First-principles data

CsPrTa2O7 (space group P4/mmm) | DFT (r2SCAN) (remark: 4f moments left out) | net magnetic moment: 0.0 μB per atom